First-principles data

formula  space group  system  method  electron work function [eV]
Ir2Rh  I41/amd  (001) surface, 11.4 Å film  PBEsol  5.43
ZrAuGa  P-6m2  (11-20) surface, 4.3 Å film  optB88-vdW  4.66